* AuCd2AlS4 in I-42m: DFT-r2SCAN electron effective mass 0.17 electron masses
* MgGaAlO4 in R3m, in the MgInAlO4 lattice: DD-PBE0 calculated smallest direct gap 4.730 eV
* Ag2Zn in I4/mmm: MACE-MPA-0 (machine-learned potential) (remark: without LO-TO splitting) highest zone-center phonon 148 cm⁻¹
* Mg3Mn3Se4Te2 in P3m1, +3% biaxial strain parallel to (0001): DFT-PBEsol (remark: not the ground state; without LO-TO splitting) highest zone-center phonon 288 cm⁻¹
* Nb4Mn in I4/m: DFT-PBEsol elastic constant C33 316.8 GPa, elastic constant C44 37.43 GPa, Poisson's ratio (Hill average) 0.392, longitudinal speed of sound in a polycrystal 5.444 km/s, transverse speed of sound in a polycrystal 2.299 km/s, elastic Debye temperature 306.5 K
* Hg4SSe2Te in Pmm2: DFT-r2SCAN formation energy -0.22 eV per atom
* inverse Heusler Ti2CoAl: TASK (remark: doubtful) calculated band gap 0.00 eV
* Ba2OsBiO6 in R-3, 3 GPa: DFT-HSE06 (remark: not the ground state) change in volume -2.019 %
* CdCN2 (cadmium cyanamide) in R-3m: PET-OMat-S (machine-learned potential) mean lattice thermal conductivity at 300 K 4.663 W/(m K), lattice thermal conductivity across the c axis at 300 K 4.056 W/(m K), lattice thermal conductivity along the c axis at 300 K 5.877 W/(m K), mean lattice thermal conductivity at 300 K with a single isotope of each element 4.690 W/(m K)
* Ga2TeS in P-3m1: HSE06+D3 lowest optical phonon at the zone centre (negative if imaginary) 13.14 cm⁻¹
* YRhF6 in R-3: rev-vdW-DF2 (remark: doubtful: it relaxed to a cell whose proportions differ from the given one's by over 8%) volume 14.0 Å³ per atom
* Rh3Co2 in I4/mmm: DFT-HSE06 magnetic moment 1.56 μB per atom
* TaTi3C2N2 in P4/mmm, in the HfTi3C2N2 lattice: DFT-HSE06 density of states within about 0.2 eV of the Fermi level 0.297 states/eV per atom
* MgAlPSe in R3m: DFT (LDA) electron effective mass 0.37 electron masses
* TaNbMn2 in P4/mmm: PET-OMat-S (machine-learned potential) lowest optical phonon at the zone centre (negative if imaginary) 108.3 cm⁻¹
* Al2BAs3 in P3m1: TASK calculated smallest direct gap 1.024 eV